Crystal & Symmetry & System & Method & Remark & Result \\
\hline
orthorhombic antipolar HfO$_{2}$ (space group No. 61, Pbca) containing lanthanum on 6.25% of its cation sites and charge-balancing oxygen vacancies on 1.56% of its O sites & - & epitaxially strained to the (111) plane of the polar phase at 0% biaxial strain, in its own lowest-energy orientation, single Hf$_{30}$La$_{2}$O$_{63}$ SQS & HSE06 on r2SCAN+rVV10 geometries & not checked against measurements & calculated band-gap energy (counting any defect levels) 5.19 eV \\
corundum (alumina) & - & Au$_\text{i}$ defect, most stable geometry for each charge state & HSE06 & a doubtful state; not checked against measurements & relaxation volume at charge -1, Fermi level at the top of the valence band 26.4 Å3; relaxation volume in charge state -1 with the Fermi level at the conduction band minimum 18.2 Å3; change in formation energy per unit tensile biaxial strain in the (001) plane for charge state -1 with the Fermi level at the valence band maximum -705 meV/%; minimum ∂E$_{form}$/∂ε over orientations, uniaxial tension along [100] with lateral relaxation, charge state -1, Fermi level at E$_{v}$ -331 meV/%; upper limit over orientations of the formation energy vs. tensile strain slope, uniaxial stress along [100], charge -1, Fermi energy at the valence band edge -185 meV/% \\
bare (010) surface of NiSi (space group Pnma, b < a and b < c) & - & C atom (bonded to 3 C and Ru) of intact adsorbed Ru(EtCp)2, surface concentration Γ = 0.44 nm⁻² & RPBE ΔSCF on r2SCAN+rVV10 geometries & not checked against measurements; the thin slab distorts; the surface is metastable, as it has a lower form; partly dissociated, with a bond stretched by over 18% & core-level C 1s binding-energy shift (relative to C bonded to 3 C and Ru in gaseous Ru(EtCp)2, after adding the adsorbate-free surface's work function) -0.61 eV \\
hexagonal lanthanum oxide & P-3m1, No. 164 & Al$_\text{La}$-H$_\text{i}$ complex, charge 0, spin 1/2, about C1 symmetry, nucleus: Al with 4 O at 1.79 to 1.80 Å, part of the defect, 4.08 Å from the atom with the most spin & r2SCAN on HSE06 geometries & this charge is never the stable one; the cell is far too small for this state; the isotropic part lacks core polarization & isotropic component of the aluminum-27 hyperfine interaction 11.1 MHz; ²⁷Al dipolar hyperfine coupling b (A$_{∥}$ = a$_{iso}$ + 2b) 0.28 MHz \\
HfZrO$_{4}$ (HZO) & Pc, No. 7 & Sc$_\text{Hf}$ defect, polar orthorhombic phase, Hf and Zr in alternate (001) planes, charge 0, spin 1/2, about C1 symmetry, nucleus: O with 2 Zr at 2.04 to 2.14 Å and 1 Hf at 2.15 Å, 2.77 Å from the atom with the most spin & r2SCAN on HSE06 geometries & a lower, rearranged state exists & oxygen-17 quadrupole coupling constant (QCC) 2.06 MHz; net spin within the atom's Voronoi cell 0.026 electrons \\
diffusion of the interstitial N along the coincidence interface of Al-terminated θ-CuAl2(001) with Ta-terminated WC-type TaN(0001) & - & matched at 3:15 surface cells, rotated by 15°, TaN strained by 0.1% and -3.7% & r2SCAN & this method missed its lab check; an idealized interface; some host atoms leave their sites in the lowest form & E$_{segr}$ vs the same defect in bulk CuAl$_{2}$ (<0 = bound) -0.45 eV \\
rhombohedral LaAlO3 & R-3c & Ru on La's site & HSE06 & less sure for a partly filled d or f shell; r2SCAN misplaces the host's 4f levels; the host's gap may be too narrow & transition level ε(+/3+) measured from the VBM 0.95 eV; transition level ε(+/3+) measured down from the CBM 4.53 eV; transition level ε(0/+) measured from the VBM 1.79 eV; transition level ε(0/+) measured down from the CBM 3.69 eV; transition level ε(-/0) measured from the VBM 2.68 eV; transition level ε(-/0) measured down from the CBM 2.80 eV \\
migration of the F atom deeper into Cu at its (111) surface & - & 3 F adatoms per cell (5.9 per nm²), the least tightly bound one going from its lowest-energy absorbed state up to 2.15 Å deep to the lowest-energy one 2.15–4.3 Å deep, the rest staying on the surface & rev-vdW-DF2 & not checked against measurements; a host atom moved far off its site; metastable, as a structure with another adatom moved lies lower; the saddle leads to a state with a displaced host atom; not the effective barrier, as the route passes a lower minimum that would trap the atom & energy of the saddle point relative to the starting site, without zero-point energy 0.53 eV \\
GaF$_{3}$(01-12) surface at a six-coordinate site & - & reaction Ga* + F* + H(Me2amd)(g) → Ga(Me2amd)* + HF(g) (Me2amd = N,N'-dimethylacetamidinate) at a top Ga atom (originally bonded to 6 F), 2.01 nm² surface cell & ωB97M-V//r2SCAN+rVV10 & not checked against measurements & reaction energy of the ligand uptake step -1.61 eV \\
S_O substitutional defect near the interface of amorphous HfO$_{2}$ on 1L MoS$_{2}$ & - & 0.9 Å from interface 2 in a-HfO$_{2}$, coordinated by 3 Hf & HISS & one site in one model; a nearby site is lower; a lower state of another sort isn't counted; includes a wider rearrangement of the stack; the same calculation in HSE06 missed its lab check & thermodynamic charge transition level ε(+2/0) relative to the valence band maximum of monolayer MoS$_{2}$ 1.64 eV \\
monoclinic InGaZnO$_{4}$ (IGZO) & P2/m, No. 10 & Rh$_\text{Ga}$ defect, Ga and Zn ordered in rows, charge 0, spin 1, about Cs symmetry, nucleus: Ga with 5 O at 1.90 to 2.08 Å, 3.07 Å from the atom with the most spin & r2SCAN on HSE06 geometries & the isotropic part lacks core polarization; in a test radical the isotropic part was over 25% off the all-electron value & Fermi contact term for ⁶⁹Ga -15.1 MHz; dipolar hyperfine coupling T(⁶⁹Ga) (A∥ = A$_{iso}$ + 2T) 0.47 MHz \\
regular Si-O bond near the interface of nitrided SiO$_{2}$ on Si(001) & - & 0.9 Å into the amorphous SiO2 from interface 1, total charge 0, reaction: among the atoms of Si-O + H2O, a step that breaks O-H and forms Si-O and O-H & r2SCAN+rVV10 & one path at one site in one model; a more direct path may be much lower; a higher saddle may be missing; the reactants have a lower arrangement; not checked against measurements & forward activation energy 1.98 eV \\